Calculated properties

transition-state theory on RPBE with r2SCAN+rVV10's prefactor predicts that an isolated Cr adatom at the A-type step (square microfacet) of Ag(111) (remark: the same calculation in r2SCAN+rVV10 missed its lab check on barriers) has a jump rate per path parallel to the step at its foot, 25 °C of 1.8e+08 s⁻¹, a jump rate per path parallel to the step at its foot, 100 °C of 1.3e+09 s⁻¹, a jump rate per path parallel to the step at its foot, 250 °C of 1.2e+10 s⁻¹ and a jump rate per path parallel to the step at its foot, 400 °C of 4.3e+10 s⁻¹.
transition-state theory on RPBE with PBEsol's prefactor gives a single palladium adatom at the B-type step edge, with its triangular microfacet, on titanium (0001) (remark: the same calculation in r2SCAN+rVV10 missed its lab check on barriers; only a scale, as the barrier is under 3 kT) a jump rate per path parallel to the step at its foot, 250 °C of 1.1e+11 s⁻¹ and a jump rate per path parallel to the step at its foot, 400 °C of 1.9e+11 s⁻¹.
transition-state theory on r2SCAN+rVV10 predicts that an isolated Ru adatom at the A-type step (square microfacet) of Au(111) (remark: this method missed its lab check on barriers; the adatom is metastable, as it's lower once it enters or rearranges the surface) has a jump rate per path parallel to the step at its foot, 25 °C of 57 s⁻¹, a jump rate per path parallel to the step at its foot, 100 °C of 8700 s⁻¹, a jump rate per path parallel to the step at its foot, 250 °C of 2.7e+06 s⁻¹ and a jump rate per path parallel to the step at its foot, 400 °C of 6.4e+07 s⁻¹.